polar orthorhombic (Pca21) ZrO2 with V on 12.5% of the cation sites and N on 6.25% of the anion sites (stress-free, one quasi-random Zr28V4O60N4 cell, uniform polarization reversal with the polar and spacer layers swapping roles) was studied in DFT (LDA) (remark: not checked against measurements; the polar phase is strongly distorted; a more distorted form of the stress-free polar phase is lower), where its switching barrier Eb equals 18.1 meV per formula unit, its total energy change on polarization reversal with the dopant configuration frozen equals 16.8 meV per formula unit and its spontaneous polarization Ps (half the switched charge along c) equals 37.0 μC/cm2. Within HSE06 on r2SCAN+rVV10 geometries, the polar Pca2₁ phase of Hf0.5Zr0.5O2 with 3.12 cat.% Zn and 3.12 cat.% W (stress-free, one quasi-random Hf15Zr15ZnWO64 cell, uniform polarization reversal with the polar and spacer layers swapping roles) (remark: not checked against measurements; may be too low, as this method's own top may lie elsewhere; another path to the same state is lower) is found to have a switching barrier Eb of 30.2 meV per formula unit. magnesium- and tin-codoped wurtzite AlN, with 8.33% and 8.33% of cation sites occupied, respectively (stress-free, one quasi-random Al40Mg4Sn4N48 cell, uniform polarization reversal through the layered hexagonal structure) was studied in DFT-r2SCAN (remark: not checked against measurements), where its switching barrier Eb equals 226.1 meV per formula unit, its total energy change on polarization reversal with the dopant configuration frozen equals 1.5 meV per formula unit and its spontaneous polarization Ps (half the switched charge along c) equals 129.6 μC/cm2. the polar Pca2₁ phase of HfO2 with 3.12 cat.% Si and 3.12 cat.% Ce (stress-free, one quasi-random Hf30SiCeO64 cell, uniform polarization reversal with the polar and spacer layers swapping roles) was studied in DFT (LDA) (remark: not checked against measurements; another path to the same state is lower), where its switching barrier Eb equals 102.9 meV per formula unit. polar orthorhombic Hf0.5Zr0.5O2 (space group 29) with a cation-site Ce fraction of 12.5% ((111) film at +2% biaxial strain, one quasi-random Hf14Zr14Ce4O64 cell, uniform polarization reversal through the tetragonal structure) was studied in DFT-r2SCAN (remark: not checked against measurements), where its switching barrier Eb equals 29.4 meV per formula unit, its total energy change on polarization reversal with the dopant configuration frozen equals -4.8 meV per formula unit and its spontaneous polarization Ps (half the switched charge along c) equals 40.1 μC/cm2. Within DFT (LDA), beryllium-doped wurtzite ZnO (25% of cation sites) ((0001) film at +1% biaxial strain, one quasi-random Zn36Be12O48 cell, lowest unconstrained path found for polarization reversal in 48 formula units) (remark: not checked against measurements) is found to have a switching barrier Eb of 60.5 meV per formula unit. Within DFT (LDA), polar orthorhombic (Pca21) Hf0.5Zr0.5O2 ((011) film at +2% biaxial strain, one quasi-random Hf16Zr16O64 cell, uniform polarization reversal with the polar and spacer layers swapping roles) (remark: not checked against measurements) is found to have a switching barrier Eb of 64.7 meV per formula unit and a spontaneous polarization Ps (half the switched charge along c) of 52.3 μC/cm2. magnesium- and hafnium-codoped wurtzite GaN, with 8.33% and 8.33% of cation sites occupied, respectively ((0001) film at +2% biaxial strain, one quasi-random Ga40Mg4Hf4N48 cell, lowest unconstrained path found for polarization reversal in 48 formula units) was studied in DFT-PBEsol (remark: not checked against measurements), where its switching barrier Eb equals 87.6 meV per formula unit.